First-principles data

C7H18N2 [Cmc21] / DFT-HSE06 / calculated direct gap E$_{g}$^dir 6.34 eV / calculated fundamental gap including spin–orbit effects 6.11 eV
C$_{7}$H$_{7}$N$_{5}$O$_{2}$S [P-1, no. 2] / r2SCAN+rVV10 / average electron effective mass 7.20 m_e
Ba$_{4}$Fe$_{2}$WMoO$_{12}$ [C2, no. 5] / r2SCAN+U / magnitude of the Fe spin magnetic moment with spin-orbit coupling 3.48 Bohr magnetons
Mn$_{3}$Co$_{4}$Ga [I4/mmm, no. 139] / DFT-r2SCAN / log-log slope of magnetic moment versus volume 0.46 / bulk modulus under hydrostatic loading 197 GPa